Relaxed structures from a DFT study of interstitial O near the interface of GeO2 on Ge(001)

They can include metastable forms and reference structures, such as a clean host or a free molecule. Learned potentials proposed many of the starting structures, and made any amorphous part.

A periodic cell (Ge124H6O64, charge -2), relaxed in r2SCAN:
194
Lattice="11.3532 0 0 0 11.3532 0 0.4811 -0.3806 28.5721" pbc="T T T"
H 4.426 9.285 0.037
O 5.06 4.859 0.134
O 5.899 0.542 0.582
O 3.193 2.864 0.84
O 8.628 8.243 0.82
H 11.223 5.458 1.042
Ge 2.083 7.444 1.219
Ge 7.282 1.37 1.286
Ge 9.812 9.492 1.322
Ge 1.998 1.659 1.391
Ge 3.91 9.174 1.449
Ge 4.332 4.044 1.523
Ge 10.242 4.384 1.514
Ge 7.497 7.115 1.659
Ge 0.256 8.394 2.632
Ge 0.224 2.757 2.74
Ge 2.981 5.659 2.73
Ge 3.092 11.184 2.661
Ge 8.649 11.203 2.659
Ge 5.974 2.785 2.813
Ge 5.771 8.365 2.844
Ge 8.793 5.601 3.023
Ge 4.523 1.261 4.132
Ge 10.112 1.277 4.089
Ge 1.567 9.889 4.129
Ge 1.592 4.209 4.178
Ge 7.221 9.867 4.165
Ge 7.299 4.173 4.31
Ge 4.431 6.921 4.269
Ge 10.264 7.058 4.258
Ge 3.055 2.729 5.519
Ge 8.739 2.693 5.605
Ge 2.991 8.43 5.575
Ge 8.71 8.461 5.563
Ge 0.15 11.257 5.582
Ge 5.844 5.549 5.705
Ge 0.235 5.584 5.681
Ge 5.876 11.257 5.651
Ge 1.601 1.337 6.964
Ge 10.132 4.142 7.035
Ge 7.3 7.029 7.01
Ge 4.426 9.824 7.02
Ge 10.096 9.85 7.042
Ge 7.307 1.309 7.059
Ge 4.423 4.103 7.063
Ge 1.635 7.008 7.074
Ge 2.996 -0.093 8.401
Ge 0.204 2.728 8.446
Ge 8.689 5.58 8.416
Ge 5.862 8.415 8.447
Ge 8.697 -0.105 8.498
Ge 5.864 2.708 8.469
Ge 3.032 5.561 8.487
Ge 0.163 8.407 8.451
Ge 7.278 4.174 9.846
Ge 1.6 9.835 9.838
Ge 4.406 1.294 9.858
Ge 10.142 1.316 9.892
Ge 1.595 4.139 9.904
Ge 4.468 6.983 9.893
Ge 10.087 6.978 9.871
Ge 7.255 9.827 9.908
Ge 0.203 -0.137 11.293
Ge 5.783 -0.122 11.299
Ge 3.025 2.709 11.319
Ge 8.707 2.779 11.257
Ge 5.863 5.54 11.312
Ge 11.498 5.559 11.294
Ge 3.026 8.435 11.266
Ge 8.671 8.385 11.317
Ge 7.204 1.388 12.597
Ge 1.588 7.009 12.644
Ge 1.625 1.25 12.738
Ge 10.128 9.805 12.71
Ge 4.435 4.136 12.756
Ge 10.098 4.149 12.757
Ge 7.242 6.961 12.751
Ge 4.383 9.828 12.787
Ge 8.616 -0.042 13.92
Ge 11.547 2.664 14.103
Ge 2.963 5.592 14.077
Ge 5.856 2.703 14.187
Ge 8.677 5.58 14.192
Ge 5.774 8.353 14.168
Ge 11.583 8.374 14.151
Ge 2.99 -0.122 14.299
Ge 7.295 9.852 15.344
Ge 10.04 1.241 15.421
Ge 1.623 4.105 15.474
Ge 7.269 4.142 15.619
Ge 10.185 6.936 15.592
Ge 4.265 6.986 15.624
Ge 4.523 1.238 15.704
Ge 1.553 9.769 15.752
Ge 9.147 8.912 16.588
Ge 10.863 10.737 16.752
Ge 8.934 2.856 16.889
Ge 3.307 3.028 16.921
Ge 11.367 5.23 16.92
Ge 5.626 5.43 16.911
Ge 6.011 11.083 16.975
Ge 2.95 8.381 17.28
O 10.132 4.05 17.366
O 4.448 4.252 17.53
H 6.919 0.598 17.843
H 0.63 5.604 18.244
O 6.338 6.431 18.179
O 8.36 8.801 18.179
O 2.403 2.534 18.339
O 10.68 0.117 18.363
O 8.426 2.118 18.402
O 2.024 7.455 18.543
Ge 4.678 9.657 18.459
O 10.628 7.472 19.294
O 3.772 10.926 19.254
O 6.671 3.855 19.591
Ge 9.125 8.327 19.682
O 5.464 8.646 19.682
O 0.996 9.756 19.688
Ge 6.282 7.097 19.814
Ge 0.894 8.014 19.782
Ge 10.939 10.772 19.945
Ge 8.108 2.899 19.957
Ge 2.477 2.955 20.054
O 9.48 3.946 20.274
O 3.754 4.1 20.342
O 0.984 3.799 20.378
O 7.92 7.343 20.438
O 9.62 9.768 20.545
Ge 3.883 0.346 20.837
O 5.279 1.371 20.783
Ge 5.436 4.227 20.821
O 2.501 1.438 20.891
O 11.225 0.754 20.977
O 5.562 6.005 20.96
O 7.939 1.716 21.208
Ge 10.87 3.907 21.32
O 1.226 7.579 21.429
O 3.6 10.483 22.025
O 10.865 5.46 22.085
Ge 6.434 1.617 22.2
O 5.905 3.423 22.267
O 5.798 8.481 22.577
O 6.178 -0.19 22.7
Ge 11.085 1.101 22.687
O 10.698 2.799 22.651
Ge 0.43 6.756 22.771
Ge 4.717 9.8 23.217
O 9.891 0.037 23.31
O 3.345 2.628 23.417
O 10.46 7.607 23.596
O 1.134 0.926 23.727
O 7.74 6.435 23.689
Ge 6.132 7.199 23.721
H 4.038 3.21 23.759
O 6.909 1.793 23.933
O 4.685 6.167 23.901
O 1.723 6.357 23.874
O 3.358 8.722 23.878
Ge 3.252 7.102 24.421
Ge 2.078 2.164 24.516
Ge 6.505 0.188 24.571
Ge 9.254 6.761 24.581
O 1.094 3.577 24.845
O 7.887 10.403 24.846
O 4.948 10.661 24.772
Ge 9.46 -0.222 25
O 10.117 5.305 25.095
O 6.024 8.153 25.193
O 10.554 9.879 25.578
H 9.568 1.031 25.837
Ge 11.328 4.351 25.92
O 2.795 1.496 25.965
O 8.774 7.657 26.027
O 3.11 6.895 26.189
O 6.5 0.789 26.332
Ge 7.123 8.061 26.504
O 1.814 10.102 26.589
O 10.478 3.06 26.775
Ge 11.561 9.486 26.907
O 11.774 7.756 27.001
Ge 2.72 0.157 27.06
O 0.959 5.144 27.152
Ge 1.793 6.695 27.322
O 6.461 6.652 27.331
Ge 5.993 -0.347 27.497
O 6.873 9.452 27.534
O 8.17 4.355 27.655
O 4.235 10.934 27.696
Ge 9.44 3.255 28.179
O 1.784 0.739 28.45
Ge 7.01 5.43 28.432
O 10.837 9.969 28.446
O 8.742 1.67 28.546

A periodic cell (Ge124H6O64), relaxed in r2SCAN:
194
Lattice="11.3532 0 0 0 11.3532 0 0.4811 -0.3806 28.5721" pbc="T T T"
O 5.043 4.79 0.075
H 4.4 9.218 0.088
O 5.873 0.428 0.571
O 3.164 2.82 0.804
O 8.571 8.223 0.8
H 11.117 5.439 1.046
Ge 7.225 1.335 1.296
Ge 2.05 7.469 1.315
Ge 9.749 9.468 1.316
Ge 1.964 1.652 1.423
Ge 4.29 4.023 1.484
Ge 3.882 9.178 1.507
Ge 10.169 4.362 1.568
Ge 7.425 7.101 1.622
Ge 2.955 5.633 2.73
Ge 0.189 8.403 2.658
Ge 3.046 11.187 2.7
Ge 8.613 11.189 2.661
Ge 0.185 2.751 2.759
Ge 5.911 2.767 2.802
Ge 5.738 8.345 2.868
Ge 8.705 5.601 3.025
Ge 10.075 1.265 4.093
Ge 1.516 9.885 4.146
Ge 4.482 1.258 4.15
Ge 1.559 4.203 4.184
Ge 7.188 9.858 4.171
Ge 7.24 4.153 4.305
Ge 4.393 6.9 4.278
Ge 10.197 7.048 4.256
Ge 3.019 2.731 5.529
Ge 8.699 2.69 5.595
Ge 2.952 8.422 5.572
Ge 8.672 8.463 5.571
Ge 0.11 11.259 5.593
Ge 5.803 5.535 5.709
Ge 0.191 5.586 5.669
Ge 5.844 11.255 5.651
Ge 1.562 1.343 6.963
Ge 10.09 4.145 7.02
Ge 7.258 7.028 7.001
Ge 4.386 9.826 7.009
Ge 10.057 9.853 7.044
Ge 7.272 1.313 7.051
Ge 4.382 4.105 7.069
Ge 1.59 7.011 7.064
Ge 2.964 -0.083 8.389
Ge 0.167 2.741 8.431
Ge 8.657 5.59 8.401
Ge 5.825 8.423 8.43
Ge 11.484 8.417 8.443
Ge 8.663 -0.093 8.488
Ge 5.834 2.716 8.46
Ge 2.991 5.572 8.475
Ge 4.374 1.308 9.842
Ge 7.246 4.19 9.829
Ge 1.569 9.85 9.823
Ge 10.107 1.333 9.873
Ge 1.557 4.153 9.886
Ge 4.429 7.001 9.87
Ge 10.053 6.991 9.854
Ge 7.218 9.84 9.885
Ge 8.683 2.804 11.234
Ge 2.997 8.454 11.247
Ge 5.754 -0.104 11.274
Ge 11.526 -0.113 11.267
Ge 2.994 2.732 11.295
Ge 5.829 5.566 11.283
Ge 11.47 5.58 11.271
Ge 8.64 8.408 11.29
Ge 7.177 1.413 12.559
Ge 1.558 7.032 12.62
Ge 1.596 1.274 12.708
Ge 4.397 4.175 12.723
Ge 10.076 4.177 12.732
Ge 7.21 6.989 12.716
Ge 10.099 9.831 12.675
Ge 4.356 9.852 12.758
Ge 8.595 -0.011 13.88
Ge 5.828 2.745 14.127
Ge 11.535 2.701 14.072
Ge 2.934 5.63 14.063
Ge 8.653 5.62 14.148
Ge 5.754 8.389 14.136
Ge 11.552 8.405 14.114
Ge 2.962 -0.098 14.261
Ge 7.277 9.888 15.305
Ge 10.027 1.272 15.371
Ge 1.589 4.149 15.464
Ge 4.489 1.295 15.629
Ge 7.234 4.187 15.553
Ge 4.235 7.048 15.601
Ge 10.148 6.984 15.555
Ge 1.52 9.799 15.712
Ge 9.135 8.971 16.554
Ge 10.855 10.789 16.717
Ge 8.912 2.906 16.791
Ge 5.603 5.481 16.849
Ge 5.987 -0.187 16.887
Ge 3.298 3.071 16.878
Ge 11.322 5.284 16.883
O 10.081 4.103 17.33
Ge 2.914 8.431 17.266
O 4.459 4.277 17.503
H 6.878 0.658 17.794
O 6.362 6.461 18.132
H 0.571 5.656 18.216
O 8.377 8.866 18.166
O 10.755 0.172 18.347
O 8.409 2.181 18.337
O 2.464 2.518 18.343
Ge 4.647 9.778 18.37
O 2.063 7.463 18.568
O 3.878 -0.249 19.261
O 10.643 7.515 19.331
O 6.695 3.95 19.553
O 5.481 8.788 19.589
Ge 6.311 7.256 19.689
Ge 9.159 8.418 19.659
O 1.065 9.764 19.69
Ge 8.181 3.037 19.835
Ge 0.925 8.025 19.789
Ge 11.026 10.81 19.91
Ge 2.54 3.032 20.008
O 9.576 4.003 20.2
O 3.794 4.213 20.264
O 1.059 3.851 20.401
O 7.905 7.485 20.411
O 9.674 9.857 20.524
Ge 5.453 4.456 20.699
Ge 3.86 0.3 20.907
O 5.543 6.196 20.875
O 11.425 0.761 20.962
O 2.752 1.632 21.019
O 7.947 1.933 21.167
O 5.49 0.746 21.348
Ge 10.922 3.92 21.303
O 1.231 7.592 21.459
O 3.305 10.387 21.962
Ge 6.477 1.955 22.125
O 10.825 5.457 22.082
O 5.811 3.58 22.174
O 5.412 8.495 22.448
O 10.762 2.791 22.62
Ge 11.224 1.111 22.662
Ge 0.402 6.74 22.757
O 7.416 6.432 22.979
Ge 4.247 9.588 23.183
O 10.006 0.049 23.264
Ge 5.893 7.181 23.515
O 3.495 2.669 23.592
O 1.269 0.924 23.697
O 10.467 7.569 23.65
O 6.895 1.544 23.751
H 3.922 3.478 23.9
O 1.643 6.241 23.879
O 4.488 6.163 23.86
O 3.093 8.687 24.135
O 8.005 5.782 24.153
O 4.978 10.804 24.203
Ge 3.077 6.987 24.549
Ge 6.526 0.098 24.649
Ge 2.182 2.117 24.593
O 7.905 10.367 24.614
Ge 9.472 6.648 24.776
Ge 9.509 -0.283 24.915
O 1.192 3.489 24.997
O 6.123 8.122 24.977
O 10.395 5.298 25.332
O 10.542 9.803 25.522
H 9.478 0.938 25.809
O 2.883 1.332 25.98
Ge 11.48 4.226 26.146
O 8.815 7.666 26.055
O 6.395 0.644 26.308
O 3.07 6.787 26.283
Ge 7.105 7.919 26.39
O 1.739 10.027 26.592
O 10.525 2.954 26.891
Ge 11.497 9.382 26.9
O 11.75 7.649 26.961
Ge 2.666 0.045 27.113
O 6.41 6.516 27.157
O 1.098 5.027 27.368
O 6.848 9.346 27.375
Ge 1.778 6.658 27.486
Ge 5.948 10.853 27.54
O 8.185 4.334 27.625
O 4.206 10.705 27.556
Ge 9.397 3.204 28.235
Ge 6.974 5.386 28.372
O 10.75 9.903 28.398
O 1.77 0.646 28.492
O 8.616 1.639 28.505

A periodic cell (Ge124H6O64), relaxed in r2SCAN:
194
Lattice="11.3532 0 0 0 11.3532 0 0.4811 -0.3806 28.5721" pbc="T T T"
O 5.019 4.863 0.093
H 4.384 9.268 0.068
O 5.856 0.468 0.656
O 3.183 2.832 0.812
O 8.587 8.254 0.785
H 11.143 5.433 1.018
Ge 7.243 1.365 1.341
Ge 2.051 7.457 1.286
Ge 9.781 9.486 1.31
Ge 1.977 1.669 1.44
Ge 4.299 4.045 1.494
Ge 10.186 4.369 1.549
Ge 3.88 9.184 1.491
Ge 7.452 7.13 1.631
Ge 2.961 5.644 2.739
Ge 0.209 8.405 2.655
Ge 3.061 11.193 2.701
Ge 8.64 11.199 2.669
Ge 0.197 2.765 2.768
Ge 5.926 2.8 2.823
Ge 5.749 8.366 2.859
Ge 8.735 5.614 3.018
Ge 10.098 1.272 4.104
Ge 1.537 9.887 4.148
Ge 4.5 1.267 4.153
Ge 1.571 4.212 4.196
Ge 7.206 9.867 4.173
Ge 7.27 4.175 4.315
Ge 4.413 6.913 4.275
Ge 10.222 7.055 4.261
Ge 3.036 2.733 5.534
Ge 8.721 2.697 5.603
Ge 2.975 8.426 5.579
Ge 8.691 8.465 5.573
Ge 0.133 11.259 5.599
Ge 5.825 5.548 5.714
Ge 0.21 5.592 5.682
Ge 5.865 11.263 5.655
Ge 1.589 1.338 6.972
Ge 10.117 4.143 7.033
Ge 7.285 7.029 7.011
Ge 4.415 9.826 7.016
Ge 10.081 9.85 7.049
Ge 7.298 1.313 7.059
Ge 4.408 4.105 7.07
Ge 1.617 7.01 7.073
Ge 2.992 -0.089 8.4
Ge 0.195 2.734 8.441
Ge 8.682 5.585 8.414
Ge 5.853 8.419 8.441
Ge 8.689 -0.099 8.496
Ge 5.859 2.714 8.466
Ge 3.019 5.566 8.483
Ge 0.156 8.413 8.452
Ge 7.275 4.179 9.841
Ge 1.598 9.839 9.833
Ge 4.408 1.298 9.851
Ge 10.139 1.321 9.882
Ge 1.59 4.141 9.897
Ge 4.46 6.99 9.88
Ge 10.085 6.981 9.866
Ge 7.251 9.828 9.898
Ge 8.713 2.787 11.243
Ge 0.202 -0.129 11.28
Ge 5.786 -0.12 11.286
Ge 3.03 2.717 11.306
Ge 5.86 5.553 11.297
Ge 11.502 5.565 11.283
Ge 3.028 8.44 11.256
Ge 8.673 8.393 11.306
Ge 7.218 1.386 12.571
Ge 1.596 7.013 12.632
Ge 1.635 1.251 12.716
Ge 4.437 4.152 12.739
Ge 10.107 4.156 12.74
Ge 7.243 6.971 12.734
Ge 10.134 9.811 12.696
Ge 4.39 9.831 12.771
Ge 8.629 -0.034 13.907
Ge 5.871 2.711 14.138
Ge 11.572 2.675 14.074
Ge 2.974 5.61 14.074
Ge 0.239 8.381 14.131
Ge 8.682 5.59 14.163
Ge 5.789 8.371 14.156
Ge 2.994 -0.125 14.276
Ge 7.307 9.867 15.341
Ge 10.081 1.241 15.386
Ge 1.624 4.123 15.461
Ge 4.53 1.26 15.641
Ge 7.277 4.141 15.574
Ge 4.283 7.015 15.618
Ge 10.182 6.954 15.56
Ge 1.564 9.765 15.739
Ge 9.166 8.931 16.575
Ge 10.89 10.746 16.738
Ge 8.979 2.875 16.811
Ge 6.015 -0.216 16.936
Ge 3.333 3.038 16.868
Ge 11.366 5.26 16.885
Ge 5.646 5.436 16.863
Ge 2.973 8.396 17.29
O 10.131 4.084 17.365
O 4.463 4.263 17.519
H 6.911 0.648 17.82
O 6.454 6.385 18.133
H 0.643 5.649 18.2
O 8.425 8.804 18.193
O 2.499 2.413 18.305
O 10.765 0.107 18.373
O 8.523 2.11 18.352
Ge 4.711 9.708 18.432
O 2.128 7.432 18.597
O 10.714 7.453 19.333
O 3.9 10.977 19.365
O 6.614 3.71 19.465
O 5.543 8.678 19.616
Ge 6.376 7.146 19.718
Ge 9.212 8.322 19.674
O 1.099 9.729 19.713
Ge 8.17 2.948 19.833
Ge 0.982 7.988 19.812
Ge 11.035 10.742 19.934
Ge 2.479 2.934 19.968
O 0.951 3.706 20.269
O 9.456 4.036 20.276
O 3.716 4.123 20.272
O 7.991 7.335 20.411
Ge 5.406 4.3 20.609
O 9.708 9.76 20.554
O 5.587 6.011 20.794
Ge 3.834 0.247 20.979
O 11.401 0.699 20.986
O 2.698 1.558 21.004
O 7.947 1.831 21.161
Ge 10.887 3.889 21.271
O 5.455 0.695 21.454
O 1.287 7.578 21.484
Ge 6.494 1.906 22.14
O 5.816 3.522 22.128
O 10.941 5.418 22.064
O 3.268 10.44 22.146
O 5.847 7.892 22.271
O 10.697 2.763 22.585
O 5.915 9.309 22.587
Ge 11.168 1.088 22.67
Ge 0.48 6.706 22.782
O 9.938 0.044 23.283
Ge 4.352 9.761 23.333
O 3.385 2.721 23.551
O 10.504 7.517 23.638
O 1.194 0.941 23.741
O 6.911 1.591 23.791
O 7.796 6.197 23.809
Ge 6.206 6.949 23.771
H 3.878 3.482 23.88
O 1.776 6.232 23.867
O 4.718 5.995 24.017
O 3.354 8.559 24.071
Ge 3.264 6.884 24.545
O 4.898 10.972 24.474
Ge 2.087 2.187 24.584
Ge 9.314 6.677 24.647
Ge 6.516 0.213 24.776
O 7.865 10.445 24.755
O 1.052 3.551 24.903
Ge 9.495 -0.234 24.96
O 6.101 8.18 25.019
O 10.128 5.234 25.184
O 10.502 9.823 25.544
H 9.541 1.008 25.823
O 2.799 1.501 26.023
Ge 11.321 4.289 26.037
O 8.772 7.674 25.999
O 3.131 6.735 26.283
O 6.435 0.789 26.43
Ge 7.103 8.027 26.441
O 1.74 10.158 26.506
O 10.447 2.994 26.846
O 0.469 7.719 26.879
Ge 11.538 9.441 26.873
Ge 2.653 0.157 27.106
O 0.949 5.099 27.246
O 6.426 6.598 27.188
Ge 1.776 6.655 27.424
O 6.843 9.448 27.42
O 8.144 4.353 27.645
O 4.192 10.823 27.574
Ge 5.935 10.959 27.607
Ge 9.373 3.227 28.231
Ge 6.966 5.437 28.392
O 10.822 9.915 28.404
O 1.755 0.682 28.514
O 8.611 1.655 28.527

A periodic cell (Ge124H6O64, charge -1, net moment 1 μB), relaxed in r2SCAN:
194
Lattice="11.3532 0 0 0 11.3532 0 0.4811 -0.3806 28.5721" pbc="T T T"
H 4.404 9.282 0.042
O 5.045 4.82 0.126
O 5.822 0.549 0.54
O 3.173 2.839 0.838
O 8.603 8.244 0.807
H 11.193 5.425 1.016
Ge 2.04 7.436 1.217
Ge 7.221 1.362 1.258
Ge 9.782 9.493 1.315
Ge 1.976 1.647 1.411
Ge 4.302 4.031 1.519
Ge 10.208 4.359 1.492
Ge 3.882 9.161 1.452
Ge 7.475 7.11 1.643
Ge 0.227 8.394 2.635
Ge 8.61 11.202 2.644
Ge 0.195 2.75 2.741
Ge 2.951 5.654 2.725
Ge 3.074 11.171 2.673
Ge 5.942 2.773 2.815
Ge 5.751 8.354 2.841
Ge 8.773 5.591 3.005
Ge 4.507 1.247 4.137
Ge 10.086 1.266 4.079
Ge 1.548 9.877 4.13
Ge 1.572 4.2 4.173
Ge 10.243 7.044 4.247
Ge 7.201 9.859 4.157
Ge 7.286 4.162 4.296
Ge 4.415 6.908 4.262
Ge 3.041 2.722 5.522
Ge 8.729 2.687 5.601
Ge 2.981 8.421 5.575
Ge 8.698 8.453 5.559
Ge 0.134 11.251 5.579
Ge 5.834 5.539 5.698
Ge 0.224 5.582 5.68
Ge 5.868 11.249 5.655
Ge 1.59 1.327 6.96
Ge 10.127 4.134 7.027
Ge 7.293 7.018 7.002
Ge 4.421 9.814 7.016
Ge 10.089 9.841 7.035
Ge 7.304 1.302 7.054
Ge 4.419 4.095 7.059
Ge 1.631 7 7.071
Ge 2.997 -0.098 8.402
Ge 0.203 2.724 8.446
Ge 8.692 5.575 8.416
Ge 5.863 8.407 8.447
Ge 8.7 -0.11 8.499
Ge 5.866 2.703 8.471
Ge 3.034 5.556 8.489
Ge 0.166 8.406 8.454
Ge 7.286 4.167 9.844
Ge 1.61 9.828 9.838
Ge 4.41 1.289 9.856
Ge 10.148 1.309 9.889
Ge 1.599 4.133 9.898
Ge 4.474 6.979 9.891
Ge 10.097 6.972 9.864
Ge 7.261 9.82 9.9
Ge 0.221 -0.135 11.298
Ge 5.793 -0.129 11.301
Ge 3.032 2.71 11.326
Ge 8.721 2.777 11.266
Ge 5.876 5.537 11.316
Ge 11.516 5.56 11.3
Ge 3.038 8.428 11.281
Ge 8.687 8.382 11.314
Ge 7.221 1.377 12.59
Ge 1.648 1.245 12.745
Ge 1.61 6.998 12.66
Ge 7.263 6.96 12.741
Ge 10.162 9.789 12.697
Ge 4.444 4.14 12.756
Ge 10.126 4.148 12.759
Ge 4.401 9.824 12.792
Ge 8.647 -0.06 13.906
Ge 11.589 2.678 14.128
Ge 2.993 5.596 14.125
Ge 5.862 2.696 14.18
Ge 8.709 5.59 14.196
Ge 5.799 8.339 14.176
Ge 0.263 8.375 14.169
Ge 3.015 -0.121 14.32
Ge 7.33 9.837 15.322
Ge 10.07 1.229 15.389
Ge 1.675 4.093 15.527
Ge 7.27 4.154 15.572
Ge 10.218 6.942 15.605
Ge 4.561 1.23 15.714
Ge 4.29 7.019 15.662
Ge 1.592 9.767 15.772
Ge 9.175 8.921 16.6
Ge 8.927 2.848 16.823
Ge 10.892 10.749 16.759
Ge 11.394 5.227 16.948
Ge 5.667 5.438 16.939
Ge 3.366 3.004 17.008
Ge 6.056 11.061 16.957
O 10.119 4.056 17.25
Ge 3.002 8.427 17.382
O 4.516 4.243 17.568
H 6.979 0.592 17.792
O 6.37 6.518 18.131
O 8.402 8.832 18.191
O 8.408 2.15 18.337
H 0.591 5.53 18.319
O 10.732 0.128 18.369
O 2.51 2.486 18.43
O 2.058 7.399 18.544
Ge 4.793 9.705 18.559
O 4.242 -0.179 19.309
O 10.654 7.45 19.265
O 6.823 4.099 19.57
O 1.062 9.705 19.584
Ge 9.166 8.323 19.685
O 5.567 8.639 19.715
Ge 6.328 7.046 19.831
Ge 0.918 7.972 19.771
Ge 8.172 3.024 19.864
Ge 11.04 10.746 19.929
O 9.637 3.943 20.128
Ge 2.608 2.953 20.153
O 1.051 3.71 20.418
O 3.695 4.292 20.396
O 7.973 7.336 20.444
O 5.284 2.12 20.51
O 9.719 9.751 20.544
Ge 5.429 4.121 20.75
O 5.567 5.979 20.94
Ge 4.25 0.503 20.961
O 11.428 0.695 20.969
O 2.745 1.476 21.05
O 8.018 1.865 21.143
Ge 10.92 3.856 21.294
O 1.18 7.586 21.447
O 3.506 10.4 21.815
O 5.718 0.254 21.984
Ge 6.473 1.896 22.049
O 10.847 5.401 22.08
O 6.064 3.643 22.331
O 10.685 2.733 22.61
O 5.651 8.482 22.554
Ge 11.188 1.067 22.657
Ge 11.708 6.731 22.752
Ge 4.398 9.654 23.091
O 10.023 -0.067 23.237
O 3.395 2.77 23.525
O 7.637 6.445 23.648
O 10.368 7.578 23.558
O 1.206 0.959 23.748
Ge 6.028 7.19 23.685
O 6.994 1.612 23.766
H 3.948 3.484 23.868
O 4.574 6.168 23.887
O 1.609 6.323 23.903
O 3.157 8.694 23.94
Ge 3.132 7.042 24.447
O 4.938 10.708 24.419
Ge 2.09 2.234 24.542
Ge 9.161 6.733 24.537
Ge 6.469 0.182 24.572
O 7.823 10.379 24.633
O 1.044 3.604 24.85
Ge 9.412 -0.252 24.87
O 10.012 5.275 25.061
O 5.925 8.147 25.167
O 10.369 9.835 25.62
H 9.434 1.026 25.68
Ge 11.24 4.355 25.898
O 2.787 1.558 26.007
O 8.678 7.606 25.997
O 3.037 6.851 26.211
O 6.393 0.734 26.275
Ge 7.034 8.018 26.47
O 1.672 10.213 26.474
O 10.415 3.04 26.746
Ge 11.477 9.517 26.888
Ge 2.646 0.181 27.044
O 11.732 7.795 26.994
O 0.829 5.165 27.156
O 6.367 6.644 27.34
Ge 1.704 6.689 27.337
O 6.846 9.45 27.465
Ge 5.918 10.962 27.485
O 8.143 4.373 27.634
O 4.162 10.834 27.565
Ge 9.389 3.242 28.156
Ge 6.971 5.425 28.422
O 1.761 0.7 28.48
O 8.65 1.669 28.501
O 10.815 9.991 28.457
